{"compound": "AlGaCa6 (100) surface", "space_group": "I4/mmm", "system": "d_slab = 7.9 Å", "method": "GGA-PBEsol", "surface formation energy [J m⁻²]": 0.62}
{"compound": "SnRu6Hf5 (001) surface", "space_group": "Immm", "system": "d_slab = 6.8 Å", "method": "HSE", "remark": "doubtful: it includes the strain energy of another functional's geometry", "surface formation energy [J m⁻²]": 2.92}